DFT-LDA run on TaVPt2Al2 (P-4m2, #115) finished: single-crystal elastic constant C44 = 88.33 GPa, ν (Hill average) = 0.321, vL (polycrystal) = 5.097 km s⁻¹, polycrystalline transverse sound velocity = 2.619 km s⁻¹, Debye temperature from elastic wave velocities = 339.7 K
HISS+SOC run on Ta2GaC MAX phase, -1.2% (0001) biaxial strain finished: DOS near EF (about ±0.2 eV) = 0.312 states/eV per atom, strain energy = 4.632 meV atom⁻¹, avg. in-plane stress (+ = tension) = -4.589 GPa
LMBJ run on MgHg2Se2Te (Cm, #8) (remark: doubtful) finished: hole effective mass (harmonic mean over directions) = 0.266 mₑ
AM05 run on InLaCuGa2 (I-4m2, #119) finished: V/N = 20.0 Å³ per atom
r²SCAN run on C40 CrSi2, uniaxial [11-20] strain of +1.5% finished: lowest zone-centre optic mode frequency (negative when imaginary) = 207.4 1/cm
HSE06+D3(BJ) run on LaCl2I (R-3m, #166) finished: K0 = 32 GPa
HSE run on YZnNiSn2 (I-4m2, #119) finished: V/N = 20.5 Å³ per atom
ωB97X run on Sc2GaN3 (I4/mmm, #139), +1% (001) biaxial strain finished: theoretical minimum direct band gap = 6.401 eV
r2SCAN+D3(BJ) run on Hf2TaSe3Te3 (P3m1), -4.5% biaxial strain in the (0001) plane finished: strain perpendicular to the (0001) plane = 2.120 %
HSE run on La2YO3 (P-3m1, #164), +2.4% biaxial strain parallel to (0001), zero out-of-plane strain finished: theoretical band gap = 0.00 eV
PET-OMat-S (machine-learned potential) run on Hf2TaIn (P4/mmm, #123) finished: single-crystal elastic constant C44 = 92.16 GPa, ν (Hill average) = 0.325
HISS+SOC run on Pb5Se4Te (R-3m), +2% biaxial strain in the (0001) plane finished: V/N = 30.4 Å³ per atom
r²SCAN run on Ba3LaY3O9 (R3, #146) (remark: doubtful) finished: hole effective mass (harmonic mean over directions) = 1.682 mₑ
r2SCAN+D3(BJ)-ATM run on NbTi2Se6 (R-3, #148) finished: theoretical band gap = 0.00 eV
r²SCAN run on TiSiC2 (P3m1, #156), at 6 GPa finished: relative volume variation = -3.062 %
r²SCAN run on CsVSe2 (C2/c, #15) finished: unit-cell edge length a = 7.800 Å, cell length b = 12.90 Å, lattice constant c = 6.041 Å, mass per unit volume = 4.053 g cm⁻³, nearest-neighbor distance averaged over all atoms = 2.748 Å, conventional-cell β = 112.8 deg